Simulation summary

With r²SCAN, we obtain for Sr2ErNpN4 (P2/m) a formation energy of -1.46 eV per atom. Calculations on Na2TmSbS4 (P2/m) with r²SCAN yield an electron density of states mass of 0.70 m_e, an effective density of conduction states at 300 K of 1.5e+19 per cm³, a distance to the next conduction band of 0.58 eV, a hole mass of 0.65 m_e, a hole density of states mass of 1.1 m_e and an effective density of valence states at 300 K of 2.8e+19 per cm³. Calculations on Ca3Au4Zn7 (C2/m) with r²SCAN yield a unscreened plasma energy of free electrons of 4.81 eV, a least unscreened plasma energy over polarisations of 4.12 eV, a lowest plasmon of 11.08 eV, a plasmonic quality −ε1/ε2 at 633 nm of 1.1, a sunlight absorbed by an opaque piece of 26 % and a daylight through a 10 nm film of 28 %. With r²SCAN, we obtain for K2ThIrO6 (Fm-3m) a volume of 14.9 Å³ per atom. Calculations on Cr3Co3B4 (Amm2) with r²SCAN yield a net magnetic moment of 0.27 μB per atom. Calculations on Nb2RuZn3 (P63/mmc) with r²SCAN yield a unscreened plasma energy of free electrons of 2.98 eV, a least unscreened plasma energy over polarisations of 2.83 eV, a lowest plasmon of 17.34 eV, a plasmonic quality −ε1/ε2 at 633 nm of 0.06, a sunlight absorbed by an opaque piece of 36 % and a daylight through a 10 nm film of 17 %. With r²SCAN, we obtain for Hf2NiCu3In2 (P3m1) a states at the Fermi level per eV per atom of its element (Hf 5d) of 0.64, a states at the Fermi level per eV per atom of its element (Ni 3d) of 0.41, a states at the Fermi level per eV per atom of its element (Cu 3d) of 0.087, a states at the Fermi level per eV per atom of its element (In 5s) of 0.011 and a states at the Fermi level per eV per atom of its element (In 5p) of 0.26. With r²SCAN, we obtain for RbKNa2Li12Si4O16 (I4/m) an energy above hull of 0.0 meV/atom, a cohesive energy of 4.92 eV/atom and a density of 2.74 g/cm³. Calculations on Ce3PuO4Cl4 (P4mm) with r2SCAN+U yield a formation energy of -3.43 eV per atom. Calculations on MnTi2Te6 (C2/m) with r2SCAN+rVV10 yield a formation energy of -0.67 eV per atom. With r2SCAN+rVV10, we obtain for InPa2Se6 (C2/m) a theoretical band gap with spin-orbit coupling of 0.00 eV. Calculations on Y2Ir5Ga4 (Fmmm) with r²SCAN yield a volume of 18.0 Å³ per atom. Calculations on Ag2ZrF7 (C2/c) with r²SCAN yield a magnetisation of 0.097 T. With r2SCAN + spin-orbit coupling, we obtain for CsRbSiSeS2 (C2/m) a valence spin splitting of 0.00 meV, a valence spin splitting coefficient α of 0.00 eV Å, a conduction spin splitting of 0.00 meV and a conduction spin splitting coefficient α of 0.00 eV Å. With r²SCAN, we obtain for Cs3KCr2O8 (P-3m1) a volume of 20.3 Å³ per atom. Calculations on Y2RhAl3 (R-3m) with r²SCAN yield a colour CIELAB (L*) of 78, a colour CIELAB (a*) of 6, a colour CIELAB (b*) of 6 and a colour CIELAB (C*) of 9. Calculations on Pd4Cu3Zn (I4/mmm) with r²SCAN yield an interband ε2 (3 eV) of 9.6 and an interband ε2 (5 eV) of 5.7. With r2SCAN shifted to the HSE06 gap + spin-orbit coupling, we obtain for Fr4PoS (P4/mmm) a theoretical onset above band gap of 0.29 eV, an onset of direct absorption at 10 per μm of 2.69 eV, a direct absorption at 589 nm of 2.3 per μm and an efficiency of an ideal solar cell 0.5 μm thick by direct absorption of 24.0 %. Calculations on La2Pu2O7 (Fd-3m) with r²SCAN yield an effective density of valence states at 300 K of 2.9e+20 per cm³, a distance to the next valence band of its spin of 0.00 eV and a distance to the valence top of the other spin of 2.08 eV. With r2SCAN+rVV10 shifted to the HSE06 gap, we obtain for Ca5Ge2Te2 (Cmce) a refractive index at 589 nm (along a) of 4.07, a refractive index at 589 nm (along b) of 3.96 and a refractive index at 589 nm (along c) of 4.10. Calculations on Sc2HfCu3 (Cmmm) with r²SCAN (remark: metallic, and in good metals electrons carry most of the heat) yield a bulk over shear modulus of 2.45, a longitudinal sound speed of 4.71 km/s, a transverse sound speed of 2.42 km/s, a mean sound speed of 2.71 km/s, a Debye temperature of 315 K and a minimum lattice thermal conductivity of 0.81 W/(m K). With r2SCAN + spin-orbit coupling, we obtain for Nb3Sb(PO4)6 (R3) a valence spin splitting of 0.00 meV and a conduction spin splitting of 0.00 meV. Calculations on Mg2Pd4InSb (R-3m) with r²SCAN yield an electrons per atom (filled shells, Sb 5s) of 1.6, a band centre from the Fermi level (filled shells, Sb 5s) of -10.32 eV, an electrons per atom (filled shells, Sb 5p) of 3.8 and a band centre from the Fermi level (filled shells, Sb 5p) of -4.25 eV. Calculations on CaTiPd2 (P4/mmm) with r²SCAN yield an absorption of a small sphere in water (400 to 700 nm) of 24 μm²/μm³ and an absorption of a small sphere in water (700 to 1350 nm) of 4.9 μm²/μm³.